Computed values

With ωB97M-V//ωB97X-D3(BJ), we obtain for gaseous AlH2(vinyl) (name: dihydrido(vinyl)aluminium) a C(2p) character of the hole left by vertical ionisation of 82 %, a H(1s) character of the hole left by vertical ionisation of 8 %, an Al(3p) character of the hole left by vertical ionisation of 5 % and a root-mean-square radius of the orbital emptied on vertical ionisation of 1.5 Å. Calculations on gaseous SnMe4 (name: tetramethyltin) with ωB97M-V//ωB97X-D3(BJ) yield a C(2p) character of the hole left by vertical ionisation of 69 %, a Sn(5p) character of the hole left by vertical ionisation of 18 %, a H(1s) character of the hole left by vertical ionisation of 8 % and a root-mean-square radius of the orbital emptied on vertical ionisation of 1.9 Å. With ωB97M-V//ωB97X-D3(BJ), we obtain for gaseous In(hfac) (name: (hexafluoroacetylacetonato)indium) a C(2p) character of the hole left by vertical ionisation of 56 %, an O(2p) character of the hole left by vertical ionisation of 38 % and a root-mean-square radius of the orbital emptied on vertical ionisation of 1.7 Å. With ωB97M-V//ωB97X-D3(BJ), we obtain for gaseous ScHEt2 (name: diethylhydridoscandium) a C(2p) character of the hole left by vertical ionisation of 66 %, a Sc(3d) character of the hole left by vertical ionisation of 17 %, a H(1s) character of the hole left by vertical ionisation of 7 %, a C(2s) character of the hole left by vertical ionisation of 4 %, an ionized-orbital character not attributable to occupied free-atom shells (vertical ionization) of 5 % and a root-mean-square radius of the orbital emptied on vertical ionisation of 2.0 Å. With ωB97M-V//ωB97X-D3(BJ), we obtain for gaseous CClBr (name: bromochloromethylene) a C(2p) character of the hole left by vertical ionisation of 35 %, a Br(4p) character of the hole left by vertical ionisation of 23 %, a C(2s) character of the hole left by vertical ionisation of 22 %, a Cl(3p) character of the hole left by vertical ionisation of 17 % and a root-mean-square radius of the orbital emptied on vertical ionisation of 1.7 Å. Calculations on gaseous GeHMe3 (name: trimethylgermane) with ωB97M-V//ωB97X-D3(BJ) yield a C(2p) character of the hole left by vertical ionisation of 66 %, a Ge(4p) character of the hole left by vertical ionisation of 19 %, a H(1s) character of the hole left by vertical ionisation of 10 % and a root-mean-square radius of the orbital emptied on vertical ionisation of 1.9 Å. Calculations on gaseous CF2=C=CF2 (name: tetrafluoroallene) with ωB97M-V//ωB97X-D3(BJ) yield a C(2p) character of the hole left by vertical ionisation of 71 %, a F(2p) character of the hole left by vertical ionisation of 23 %, an ionized-orbital character not attributable to occupied free-atom shells (vertical ionization) of 6 % and a root-mean-square radius of the orbital emptied on vertical ionisation of 1.5 Å. With ωB97M-V//ωB97X-D3(BJ), we obtain for gaseous InMe3(C2H4) (name: (ethylene)trimethylindium) a C(2p) character of the hole left by vertical ionisation of 76 %, an In(5p) character of the hole left by vertical ionisation of 11 %, a H(1s) character of the hole left by vertical ionisation of 5 %, a C(2s) character of the hole left by vertical ionisation of 4 % and a root-mean-square radius of the orbital emptied on vertical ionisation of 2.0 Å. With ωB97M-V//ωB97X-D3(BJ), we obtain for gaseous CH2=CMeCOOMe (name: methyl methacrylate) a C(2p) character of the hole left by vertical ionisation of 83 %, a H(1s) character of the hole left by vertical ionisation of 8 %, an O(2p) character of the hole left by vertical ionisation of 7 % and a root-mean-square radius of the orbital emptied on vertical ionisation of 1.6 Å. With ωB97M-V//ωB97X-D3(BJ), we obtain for gaseous SnMe2F2 (name: difluorodimethyltin) a C(2p) character of the hole left by vertical ionisation of 65 %, a F(2p) character of the hole left by vertical ionisation of 14 %, a Sn(5p) character of the hole left by vertical ionisation of 11 %, a H(1s) character of the hole left by vertical ionisation of 5 % and a root-mean-square radius of the orbital emptied on vertical ionisation of 2.1 Å. With ωB97M-V//ωB97X-D3(BJ), we obtain for gaseous SnMe3(OH) (name: hydroxotrimethyltin) a C(2p) character of the hole left by vertical ionisation of 50 %, an O(2p) character of the hole left by vertical ionisation of 33 %, a Sn(5p) character of the hole left by vertical ionisation of 7 % and a root-mean-square radius of the orbital emptied on vertical ionisation of 2.1 Å. Calculations on gaseous InEt2Cl (name: chlorodiethylindium) with ωB97M-V//ωB97X-D3(BJ) yield a C(2p) character of the hole left by vertical ionisation of 68 %, a H(1s) character of the hole left by vertical ionisation of 11 %, an In(5p) character of the hole left by vertical ionisation of 8 %, a Cl(3p) character of the hole left by vertical ionisation of 7 % and a root-mean-square radius of the orbital emptied on vertical ionisation of 2.4 Å. With ωB97M-V//ωB97X-D3(BJ), we obtain for gaseous Cu(allyl)2 (name: bis(allyl)copper) (remark: spin-contaminated) a C(2p) character of the hole left by vertical ionisation of 84 %, a Cu(3d) character of the hole left by vertical ionisation of 12 % and a root-mean-square radius of the orbital emptied on vertical ionisation of 2.1 Å. With ωB97M-V//ωB97X-D3(BJ), we obtain for gaseous ZnEt(CF3) (name: ethyl(trifluoromethyl)zinc) a C(2p) character of the hole left by vertical ionisation of 62 %, a F(2p) character of the hole left by vertical ionisation of 11 %, a C(2s) character of the hole left by vertical ionisation of 10 %, a H(1s) character of the hole left by vertical ionisation of 9 %, an ionized-orbital character not attributable to occupied free-atom shells (vertical ionization) of 6 % and a root-mean-square radius of the orbital emptied on vertical ionisation of 2.2 Å. Calculations on gaseous SnCp(OH) (name: (cyclopentadienyl)(hydroxo)tin) with ωB97M-V//ωB97X-D3(BJ) yield a C(2p) character of the hole left by vertical ionisation of 88 %, a Sn(5p) character of the hole left by vertical ionisation of 8 % and a root-mean-square radius of the orbital emptied on vertical ionisation of 1.8 Å. With ωB97M-V//ωB97X-D3(BJ), we obtain for gaseous CMe (name: methylcarbon) a C(2p) character of the hole left by vertical ionisation of 86 %, a H(1s) character of the hole left by vertical ionisation of 12 % and a root-mean-square radius of the orbital emptied on vertical ionisation of 1.3 Å. With ωB97M-V//ωB97X-D3(BJ), we obtain for gaseous SnCl3(acac) (name: (acetylacetonato)trichlorotin) a C(2p) character of the hole left by vertical ionisation of 61 %, an O(2p) character of the hole left by vertical ionisation of 31 % and a root-mean-square radius of the orbital emptied on vertical ionisation of 1.8 Å. With ωB97M-V//ωB97X-D3(BJ), we obtain for gaseous GaF3(py) (name: trifluoro(pyridine)gallium) a C(2p) character of the hole left by vertical ionisation of 97 % and a root-mean-square radius of the orbital emptied on vertical ionisation of 1.7 Å.